Calculated properties

Task: estimate the phonons alone in r2SCAN, at 300 K result for NaCo2As2 (space group I4/mmm).
Answer: mean free path of electrons at 300 K in r2SCAN 6.7 nm

Task: estimate the DFT (LDA) result for ZnLi$_{3}$ (space group #164).
Answer: volume 15.7 Å³/atom

Task: estimate the DFT-r2SCAN result for PbSr$_{4}$O$_{5}$ (space group #87).
Answer: hole mass in the heaviest direction 13.753 mₑ and holes' distance to the next band at their edge 1.64 eV

Q: What does DFT-PBEsol give for BNGS (Ba$_{3}$Ga$_{3}$NbSi$_{2}$O$_{14}$) (space group #150)?
A: The volume is 14.1 Å³/atom.

Task: estimate the DFT-HSE06 result for full-Heusler AuBa$_{2}$Sb.
Answer: electronic permittivity 14.59, lowest optical vibration at Γ 40 cm⁻¹ and highest vibration at Γ, with the longitudinal shift 124 cm⁻¹

Q: What does DFT-r2SCAN give for MoNbB$_{4}$ (space group #71)?
A: The root-mean-square Fermi velocity is 6.07 10⁵ m/s.

Q: What does linear response in PBEsol give for GaMo$_{2}$ScB$_{4}$ (space group #187)?
A: The electron-phonon coupling λ is 0.25.

Task: estimate the r2SCAN+rVV10 result for BeThO3 (space group P21).
Answer: lowest optical vibration 76 cm⁻¹, highest vibration at Γ, with the longitudinal shift 1094 cm⁻¹ and total width of the hyperbolic ranges 558 cm⁻¹

Task: estimate the DFT-r2SCAN result for Cs$_{2}$Rb$_{2}$N$_{9}$Br (space group #201).
Answer: highest vibration at Γ, without the longitudinal shift 2121 cm⁻¹, strongest Raman line between 120 and 400 cm⁻¹ 128 cm⁻¹, scattering efficiency of the strongest Raman line between 120 and 400 cm⁻¹ 295.0 10⁻⁹ per cm and steradian, scattering efficiency of all the Raman lines between 120 and 400 cm⁻¹, longitudinal ones aside 549.0 10⁻⁹ per cm and steradian and share of the strongest Raman line between 120 and 400 cm⁻¹ in the spectrum's area 23 %

Q: What does DFT-PBEsol give for IrGe (space group #62)?
A: The phonon-limited resistivity at 300 K is 37.5 μΩ cm.

Q: What does DFT-r2SCAN give for Al$_{7}$InAu$_{8}$Na$_{2}$ (space group #1)?
A: The formation energy is -0.37 eV/atom.

Q: What does DFT-r2SCAN give for Th$_{2}$Ac$_{2}$O$_{6}$Te (space group #63)?
A: The electrons' least distance to the next band, among the states near their edge is 0.00 eV, the holes' least distance to the next band, among the states near their edge is 0.00 eV, the distance from the electrons' edge to the other spin's is 0.00 eV and the distance from the holes' edge to the other spin's is 0.00 eV.

Task: estimate the Boltzmann equation in PET-MAD (on a structure that the potential relaxed and DFT didn't) result for AuNaKP (space group #11) (temperature: 300).
Answer: free path beyond which half of the heat is carried at 300 K by the Boltzmann equation in a learned potential 3.9 nm

Task: estimate the at 0 K, r2SCAN result for BiLa$_{2}$O$_{4}$Cl (space group #99).
Answer: largest clamped Pockels coefficient r 4.19 pm/V, clamped n³r in the best direction 38.2 pm/V and largest clamped n³r over the permittivity along the field 1.72 pm/V

Task: estimate the r2SCAN with independent particles and HSE06's gap result for Pd$_{3}$Nb$_{2}$S$_{8}$ (space group #55).
Answer: limiting solar efficiency of a film 100 nm thick 24.8 %

Q: What does DD-RSH-CAM with spin-orbit coupling give for BeTe (space group F-43m)?
A: The calculated band gap is 2.64 eV.
In experiments on it, the band gap is 2.8 eV.